DFT results

Compound & Space group & Functional & Calculated largest gap near EF [eV] & Calculated E_gap (HOMO-LUMO) [eV] \\
\hline
MoSe2Te2W & P-3m1, trigonal & RS-DDH & 0.994 & 0.994 \\